DFT results

Formula & Case & Theory & Remark & Result \\
\hline
NH$_{2}$-terminated α-cristobalite SiO$_{2}$(101) at 4.9 NH$_{2}$ nm⁻² & etch step (*O)2Si(OH)2 + H2O(g) → (*O)Si(OH)3 + *OH (H2O breaking the Si-O back bond; once the site has reacted with 1 H2O), in-plane cell area of 1.63 nm² & transition-state theory on r²SCAN+rVV10 & this method missed its lab check on barriers; the surface is metastable, as it has a lower form & log10 of the rate of crossing the barrier in s⁻¹ (from the gas at 1 Torr, per free site, 25 °C) -14.8; log10 of the rate of crossing the barrier in s⁻¹ (from the gas at 1 Torr, per free site, 250 °C) -7.9; log10 of the rate of crossing the barrier in s⁻¹ (from the gas at 1 Torr, per free site, 600 °C) -4.1; log10 of the rate constant of crossing the barrier in s⁻¹ (from the adsorbed state, 25 °C) -12.3; log10 of the rate constant of crossing the barrier in s⁻¹ (from the adsorbed state, 250 °C) -1.9; log10 of the rate constant of crossing the barrier in s⁻¹ (from the adsorbed state, 600 °C) 3.7 \\
Ge(110):F (1 F per top Ge) & etch step (*Ge)GeF3 + HF(g) → *GeH + GeF4(g) (HF breaking the last Ge-Ge back bond; once the site has reacted with 2 F2), in-plane cell area of 1.36 nm² & transition-state theory on RPBE//r²SCAN+rVV10 & r2SCAN+rVV10 missed its lab check on barriers & log10 of the rate of crossing the barrier in s⁻¹ (from the gas at 1 Torr, per free site, 25 °C) -34.3; log10 of the rate of crossing the barrier in s⁻¹ (from the gas at 1 Torr, per free site, 250 °C) -18.4; log10 of the rate of crossing the barrier in s⁻¹ (from the gas at 1 Torr, per free site, 600 °C) -9.8 \\
Si(100)-2×1 saturated with coadsorbed OH and H (one pair per dimer, all OH on one side of the row) & reaction O-H* + Si2Cl6 → O-Si(SiCl3)Cl2* + HCl (first ligand exchange; SiCl3 = trichlorosilyl), simulation cell of area 1.18 nm² & transition-state theory on r²SCAN+rVV10 & this method missed its lab check on barriers; a higher saddle may lie on the way; a lower path may exist & log10 of the rate of crossing the barrier in s⁻¹ (from the gas at 1 Torr, per free site, 100 °C) 0.1; log10 of the rate of crossing the barrier in s⁻¹ (from the gas at 1 Torr, per free site, 200 °C) -0.1; log10 of the rate of crossing the barrier in s⁻¹ (from the gas at 1 Torr, per free site, 300 °C) -0.3; log10 of the rate of crossing the barrier in s⁻¹ (from the gas at 1 Torr, per free site, 400 °C) -0.3; log10 of the rate constant of crossing the barrier in s⁻¹ (from the adsorbed state, 100 °C) 5.3; log10 of the rate constant of crossing the barrier in s⁻¹ (from the adsorbed state, 200 °C) 6.7 \\